## ruthenium (0001) bearing a complete H adlayer in the fcc positions, surface Ru atom (bonded to 2 H and 9 Ru, and to F of the adsorbate; level with the adsorbate-free surface's top heavy atom; one of 3 alike) beside reacted XeF2 (split into Xe (with no bond to the surface), F (on Ru) and HF (with H from the slab, with no bond to the surface)), coverage 0.99 per nm²
r²SCAN on r²SCAN+rVV10 geometries results
remark: other products may be lower
Bader charge on Ru in the ground state: 0.29 e
q_Bader(Ru) with the core hole (hole charge included): -0.03 e